formula & space group & functional & reflectivity at 450 nm [%] & reflectivity at 550 nm [%] & reflectivity at 633 nm [%] & reflectivity at 650 nm [%] \\
\hline
Sc4PTeSe2 & P2/m & DFT-r2SCAN & 25 & 24 & 30 & 31 \\
Pt5InP & P4/mmm & DFT-r2SCAN & 59 & 59 & 58 & 59 \\
Hf2TiInB & P4/mmm & DFT-r2SCAN & 53 & 51 & 47 & 47 \\
Pd5Cu4Ga & P4/mmm & DFT-r2SCAN & 55 & 61 & 65 & 66 \\
CaTiRh & P4/nmm & DFT-r2SCAN & 46 & 38 & 47 & 51 \\
SmCoGa5 & P4/mmm & DFT-r2SCAN & 60 & 55 & 52 & 52 \\
AgAu12Zn3 & P4/mmm & DFT-r2SCAN & 49 & 62 & 85 & 86 \\
BaYPdS3 & Cmcm & DFT-r2SCAN & 21 & 20 & 18 & 18 \\
Sr2IrIn2 & C2/m & DFT-r2SCAN & 51 & 53 & 51 & 51 \\
Zr2SiAsTe2 & P-4m2 & r2SCAN+rVV10 & 45 & 42 & 42 & 42 \\
BiPt3O8 & P63mc & DFT-r2SCAN & 24 & 22 & 18 & 17 \\
Sr3Ga2Ge2 & Immm & DFT-r2SCAN & 48 & 43 & 41 & 41 \\
Y2ScPtGa3Ge2 & Amm2 & DFT-r2SCAN & 55 & 51 & 52 & 52 \\
CaZr2Pd3 & P4/mmm & DFT-r2SCAN & 33 & 45 & 56 & 55 \\
Sc3Au4Al2 & C2/m & DFT-r2SCAN & 45 & 51 & 54 & 54 \\
Ca2ZnGa & P4/mmm & DFT-r2SCAN & 62 & 51 & 58 & 60 \\